Calculated properties

crystal & space group & functional & ρλ product along the least favorable axis [×10⁻¹⁶ Ω m²] & spin polarization P of the electric current [%] \\
\hline
PtCo$_2$ & No. 141 & DFT (r2SCAN) & 13.2 & 39 \\